Calculated properties

At the BEEF-vdW level, TiMnSb(100) surface (Pnma) (13.4 Å thin film) (remark: doubtful: it includes the strain energy of another functional's geometry) shows a surface energy of 1.10 J/m².

At the DFT (PBEsol) level, the (001) surface of Ti4MnSe8 (F-43m) (10.4 Å film) shows a surface energy of 0.25 J/m².

According to N12, MgPbS2(11-20) surface (R-3m) (9.7 Å thin film) (remark: doubtful: it includes the strain energy of another functional's geometry) has a surface energy of 0.52 J/m².

At the r2SCAN meta-GGA level, BaSc2As2(101) surface (I4/mmm) (4.2 Å thin film) shows a surface energy of 0.83 J/m².

According to r2SCAN+rVV10, the (101) surface of Ti5Fe4Ga (P4/mmm) (8.6 Å film) (remark: doubtful: it includes the strain energy of another functional's geometry) has a surface energy of 3.04 J/m².

At the HSE06 hybrid DFT level, Ba4AuAg2(110) surface (C2/m) (13.8 Å thin film) (remark: doubtful: it includes the strain energy of another functional's geometry) shows a surface energy of 0.45 J/m².

At the DFT-LDA level, TaMoSi(100) surface (Pnma) (10.2 Å thin film) (remark: doubtful: it includes the strain energy of another functional's geometry) shows a surface energy of 3.42 J/m².

According to HSE06 hybrid DFT, HfAu5(100) surface (Cmmm) (13.0 Å thin film) (remark: doubtful: it includes the strain energy of another functional's geometry) has a surface energy of 1.07 J/m².

According to HSE06 hybrid DFT, the (100) surface of ZnTe (P42/mnm) (7.4 Å film) has a surface energy of 0.11 J/m². In the lab, ZnTe (F-43m) shows a surface energy of 0.56 J/m² ((110) face, fracture energy, fracture experiments).

At the DFT (PBEsol) level, the (010) surface of VPd11 (Cmmm) (5.8 Å film) shows a surface energy of 1.86 J/m².

At the r2SCAN meta-GGA level, Hf2RhZn(110) surface (P4/mmm) (7.0 Å thin film) shows a surface energy of 1.77 J/m².

According to DFT (PBEsol), the (101) surface of PdFeOTe (P4/nmm) (10.5 Å film) (remark: doubtful: the cells may differ in a second way, such as a distortion that only some of them made, so their differences needn't come from the stated change) has a surface energy of 0.83 J/m².